DFT results

r2SCAN meta-GGA predicts that strontium orthostannate [Pbam] (300 K) has an a-axis lattice thermal conductivity of 6.8 W/m-K, a b-axis lattice thermal conductivity of 8.2 W/m-K and a c-axis phonon thermal conductivity k_ph of 12 W/m-K.
r2SCAN meta-GGA predicts that SnHf3Sr4O12 [P-1] (300 K) has a phonon thermal conductivity (κ_ph) of 4.2 W/m-K, an isotopically pure lattice thermal conductivity of 4.3 W/m-K, a lattice thermal conductivity of a polycrystal with 100 nm grains of 3.2 W/m-K, a lattice component of thermal diffusivity of 1.7 mm²/s, an isochoric heat capacity per unit volume of 2.50 MJ/(m³ K) and a heat-capacity-weighted anharmonic linewidth (% of frequency) of 2.6.
r2SCAN meta-GGA gives Al2CaGe2O8 [P-3] (600 K) a phonon thermal conductivity (κ_ph) of 3.1 W/m-K, an isotopically pure lattice thermal conductivity of 3.1 W/m-K, a lattice thermal conductivity of a polycrystal with 100 nm grains of 2.5 W/m-K, a lattice component of thermal diffusivity of 1.2 mm²/s, an isochoric heat capacity per unit volume of 2.70 MJ/(m³ K) and a heat-capacity-weighted anharmonic linewidth (% of frequency) of 4.3.
r2SCAN meta-GGA gives VMnMgS4 [Imm2] (600 K) (remark: metallic, and in good metals electrons carry most of the heat; the lattice part leaves out scattering by electrons, so may be too high) an a-axis lattice thermal conductivity of 2.6 W/m-K, a b-axis lattice thermal conductivity of 2.4 W/m-K and a c-axis phonon thermal conductivity k_ph of 2.6 W/m-K.
r2SCAN+U predicts that Ba2Fe2Ti4O13 [C2/m] (at 300 K) has an a-axis lattice thermal conductivity of 3.0 W/m-K, a b-axis lattice thermal conductivity of 5.0 W/m-K and a c-axis phonon thermal conductivity k_ph of 3.5 W/m-K.
r2SCAN+U gives γ-cobalt metavanadate [P-1] (300 K) an a-axis lattice thermal conductivity of 4.8 W/m-K, a b-axis lattice thermal conductivity of 4.7 W/m-K and a c-axis phonon thermal conductivity k_ph of 4.8 W/m-K.
r2SCAN+rVV10 predicts that IrTe6I3 [R-3c] (300 K) has a phonon thermal conductivity (κ_ph) of 1.0 W/m-K, an isotopically pure lattice thermal conductivity of 1.0 W/m-K, a lattice thermal conductivity of a polycrystal with 100 nm grains of 0.82 W/m-K, a lattice component of thermal diffusivity of 0.86 mm²/s, an isochoric heat capacity per unit volume of 1.17 MJ/(m³ K) and a heat-capacity-weighted anharmonic linewidth (% of frequency) of 1.7.
r2SCAN+U gives GaFeNiO4 [Imma] (300 K) an a-axis lattice thermal conductivity of 28 W/m-K, a b-axis lattice thermal conductivity of 28 W/m-K and a c-axis phonon thermal conductivity k_ph of 28 W/m-K.
r2SCAN meta-GGA gives USrBa2O6 [P2_1/c] (300 K) a phonon thermal conductivity (κ_ph) of 1.7 W/m-K, an isotopically pure lattice thermal conductivity of 1.7 W/m-K, a lattice thermal conductivity of a polycrystal with 100 nm grains of 1.4 W/m-K, a lattice component of thermal diffusivity of 0.84 mm²/s, an isochoric heat capacity per unit volume of 2.04 MJ/(m³ K) and a heat-capacity-weighted anharmonic linewidth (% of frequency) of 4.3.
r2SCAN+rVV10 predicts that silicon telluride [P-31m] (300 K) has a phonon thermal conductivity (κ_ph) of 3.4 W/m-K, an isotopically pure lattice thermal conductivity of 3.4 W/m-K, a lattice thermal conductivity of a polycrystal with 100 nm grains of 2.2 W/m-K, a lattice component of thermal diffusivity of 2.4 mm²/s, an isochoric heat capacity per unit volume of 1.37 MJ/(m³ K) and a heat-capacity-weighted anharmonic linewidth (% of frequency) of 3.0.
r2SCAN meta-GGA gives praseodymium orthotantalate [P2_1/c] (300 K) a phonon thermal conductivity (κ_ph) of 2.9 W/m-K, an isotopically pure lattice thermal conductivity of 2.9 W/m-K, a lattice thermal conductivity of a polycrystal with 100 nm grains of 2.4 W/m-K, a lattice component of thermal diffusivity of 1.2 mm²/s, an isochoric heat capacity per unit volume of 2.40 MJ/(m³ K) and a heat-capacity-weighted anharmonic linewidth (% of frequency) of 2.9.
r2SCAN meta-GGA gives PdCaTeO6 [P-31c] (600 K) a phonon thermal conductivity (κ_ph) of 6.3 W/m-K, an isotopically pure lattice thermal conductivity of 6.3 W/m-K, a lattice thermal conductivity of a polycrystal with 100 nm grains of 4.9 W/m-K, a lattice component of thermal diffusivity of 2.1 mm²/s, an isochoric heat capacity per unit volume of 2.93 MJ/(m³ K) and a heat-capacity-weighted anharmonic linewidth (% of frequency) of 1.6.